Calculated properties

compound, symmetry, case, method, calculated band gap Eg [eV]
RhPt₂Al₄, C2/m, -, SG4, 0.00
Ti6Bi2N, -, "(0001) film, about 14 Å thick (on the ordered crystal's own axes), with Sc for the outermost Bi", DFT (PBEsol), 0.00
Sc₄AsTe₃(100) surface, I4/mmm, 5.7 Å thick film, r²SCAN+SOC, 0.00
Mg₃Rh₂Zn₄(100) surface, C2/m, 8.3 Å thick film, DFT (PBEsol), 0.00